{"formula": "Ni3Si", "sg": "Pm-3m", "case": "+0.8% uniaxial strain along [111]", "xc": "PBEsol", "c-axis resistivity–mean free path product [10⁻¹⁶ Ω m²]": 25.06, "ΔE vs. the undeformed cell [meV per atom]": 0.757, "stress along the uniaxial loading direction (positive for tension) [GPa]": 2.883}
{"formula": "TiAl3-type NbGa3", "case": "at the lattice parameters of NbAl3", "xc": "r²SCAN", "remark": "doubtful", "c-axis resistivity–mean free path product [10⁻¹⁶ Ω m²]": 42.96}
{"formula": "AlB2-type ZrB2", "xc": "r²SCAN", "c-axis resistivity–mean free path product [10⁻¹⁶ Ω m²]": 24.53}
{"formula": "Ti2HfCN2", "sg": "I4mm", "xc": "r²SCAN+SOC", "c-axis resistivity–mean free path product [10⁻¹⁶ Ω m²]": 18.66}